Calculated properties

Formula  Space group  Case  Method  Change in total magnetic moment of the cell on adding one Be atom [μ_B]
ordered CdTe0.8Se0.2  P3m1  point defect Be_{i}  r2SCAN+rVV10  0.00
V3B2  P4/mbm  point defect Be_{i}  r2SCAN meta-GGA  0.00